Computed values

At the DFT-r2SCAN level, Zn on Ga's site at the Ga core of the 90° Shockley partial in cubic GaP (gallium monophosphide) [F-43m] (Burgers vector 1/6⟨112⟩, line along ⟨110⟩, glide plane (111), core structure: glide set, with the double-period reconstruction, one defect per 15.4 Å of line) (remark: this method missed its lab check in Si; includes the potential of a charged line, which depends on the cell) shows a dislocation binding energy of the defect with charge -1, positive if attractive of -0.08 eV.